First-principles data

Nd4Cu2O7 in C2/m by r²SCAN => minimum site-exchange energy of two unlike atoms 2.66 eV
Ag2MgGeSe4 in I-4 by HSE => minimum site-exchange energy of two unlike atoms 0.30 eV